AgIrS2 (space group P-3m1), on the lattice of NaIrS2 by rev-vdW-DF2 => calculated lowest direct bandgap 0.526 eV
InGa3P2Sb2 (space group P-4m2) by r²SCANh => calculated lowest direct bandgap 0.822 eV
MgGeP2O8 (space group C2/m), +2% axial strain in the [001] direction by r²SCAN+D3(BJ) => calculated lowest direct bandgap 4.508 eV
CaO4Br2 (space group Ccce) by HSE06+D3 => calculated lowest direct bandgap 3.679 eV
Ag2Tl2Rb3CsTe4 (space group Pm) by PBE0-1/3 => calculated lowest direct bandgap 3.246 eV, Hill shear modulus 6.79 GPa, E_VRH 17.99 GPa, Poisson's ratio (Voigt–Reuss–Hill average) 0.325, longitudinal wave velocity of the polycrystalline aggregate 2.214 km/s, speed of sound (shear waves, polycrystal) 1.128 km/s
Cs4RbCuO2Te (space group P4/mmm), +2.25% shear strain between [110] and [001] by PBEsol+U => calculated lowest direct bandgap 1.005 eV
Hf2GeS4Se2 (space group Cm), -1% axial strain in the [010] direction by r²SCAN+D3(BJ) => calculated lowest direct bandgap 0.836 eV
SrGeP2O8 (space group C2/m) by WC => calculated lowest direct bandgap 4.624 eV
phenacite-type germanium nitride, pressurized to 5 GPa by PBEsol => calculated lowest direct bandgap 2.359 eV
GaAgSe2O8 (space group C2/m) by HSE06 => calculated lowest direct bandgap 3.341 eV
AlAuS2 (space group C2/c), (001) plane strained biaxially by -1.5% by GW (G₀W₀@HSE06) => calculated lowest direct bandgap 2.140 eV
CsMgAgS2 (space group Cmme), -3% biaxial strain in the (010) plane by HSE06 => calculated lowest direct bandgap 3.225 eV, strain energy 8.005 meV atom⁻¹, mean in-plane stress (negative in compression) -1.587 GPa